First-principles data

Cd3HgSSe3 (Amm2)
functional: MACE-MPA-0 (machine-learned potential)
atomic volume: 29 Å^3/atom

Mo4Rh (R-3m)
functional: MACE-MPA-0 (machine-learned potential)
lowest q = 0 optical phonon frequency ν_opt (minus sign if imaginary): 20.36 cm-1